Calculated properties

With scalar-relativistic r²SCAN, we obtain for an isolated system of one neutral nickel atom and one neutral copper atom (different orbitals for different spins, lowest state found) an expectation value of the total spin-squared operator S² at r = 0.6 Å of 0.76, an expectation value of the total spin-squared operator S² at r = 0.7 Å of 0.76, an expectation value of the total spin-squared operator S² at r = 0.8 Å of 8.75, an expectation value of the total spin-squared operator S² at r = 0.9 Å of 3.79, an expectation value of the total spin-squared operator S² at r = 1 Å of 1.04 and an expectation value of the total spin-squared operator S² at r = 1.1 Å of 0.77.